{"formula": "cubic Y₃GeC", "sg": "Pm3̄m, cubic", "case": "lattice fixed to that of Y₃SnC", "xc": "r²SCAN", "mean NN distance [Å]": 2.646, "mean distance d_avg of the 12 nearest atoms from the Ge site [Å]": 3.455}
{"formula": "LiSbS2", "sg": "Pnma", "xc": "HSE06+D3", "photon energy at which the absorption coefficient reaches 10 μm⁻¹ [eV]": 2.775, "optical reflectance for 589 nm light [%]": 24.79, "real part of the complex refractive index at 589 nm": 2.983, "extinction coefficient k at 589 nm": 0.000, "real part of the complex refractive index at 193 nm": 1.584, "extinction coefficient k at 193 nm": 1.861}
{"formula": "rhombohedral IrO₂ (iridium oxide)", "sg": "R3̄m, rhombohedral", "xc": "r2SCAN+rVV10", "mean Fermi velocity ⟨vF⟩ [10⁵ m/s]": 2.408}
{"formula": "hexagonal Pb₃BaO₄", "sg": "P6̄2c, hexagonal", "xc": "DD-PBE0", "theoretical lowest direct bandgap [eV]": 3.083}
{"formula": "SiTe", "sg": "Cmc21", "xc": "r2SCAN+rVV10", "cell volume per atom [A^3/atom]": 29}
{"formula": "monoclinic SnHfS₄", "sg": "C2/m, monoclinic", "case": "ε_biax = -1.5% in the (100) plane", "xc": "HSE06+D3", "theoretical lowest direct bandgap [eV]": 1.916, "E_strained − E_unstrained [meV/atom]": 5.490, "avg. in-plane stress (+ = tension) [GPa]": -2.471}
{"formula": "rhombohedral FeNaAs₂O₆", "sg": "R3, rhombohedral", "xc": "r²SCAN", "remark": "not the ground state", "hole conductivity effective mass (directional harmonic mean) [mₑ]": 4.240, "highest spin magnetic moment among all atomic sites [μB]": 4.079}
{"formula": "trigonal Co₁₀WNb", "sg": "P312, trigonal", "xc": "SevenNet-0 (machine-learned potential)", "formation enthalpy [eV per atom]": -0.1}
{"formula": "C7H9N", "sg": "C2/c", "case": "at 3 GPa", "xc": "B1WC", "theoretical lowest direct bandgap [eV]": 4.824}
{"formula": "Sn2Ge3SSe4", "sg": "R3m", "xc": "HSE", "formation enthalpy [eV per atom]": -0.3}
{"formula": "tetragonal In₂Cu₂Pt₂TiHf", "sg": "I4̄, tetragonal", "case": "lattice fixed to that of HfTiNi₂Cu₂In₂", "xc": "r²SCAN", "density of states N(E) averaged over approximately EF ± 0.4 eV [states/eV per atom]": 0.395}
{"formula": "Hf4AlC2Se", "sg": "P-6m2", "case": "+0.75% biaxial strain in the (0001) plane", "xc": "r²SCAN", "relative change in the (0001) interplanar spacing [%]": -0.420}